DFT results

[detailed balance with unit sticking on r²SCAN+rVV10//rev-vdW-DF2] AlH2(Me-amd) adsorbed on Al/Cu-terminated η2-CuAl(001) (axes b < c < a), Me-amd: N,N'-dimethylacetamidinate (remark: the same calculation in rev-vdW-DF2 missed its lab check on binding energies): log10(kd/s⁻¹) for desorption at 200 °C = -5.6, log10(kd/s⁻¹) for desorption at 300 °C = -0.9, log10(kd/s⁻¹) for desorption at 400 °C = 2.3
[detailed balance with unit sticking on r²SCAN+rVV10//rev-vdW-DF2] Cu(acac)2 adsorbed on Al-terminated θ-CuAl2(001), acac: acetylacetonate (remark: the same calculation in rev-vdW-DF2 missed its lab check on binding energies; the surface itself rearranges): log10(kd/s⁻¹) for desorption at 200 °C = -30.2, log10(kd/s⁻¹) for desorption at 300 °C = -21.4, log10(kd/s⁻¹) for desorption at 400 °C = -15.3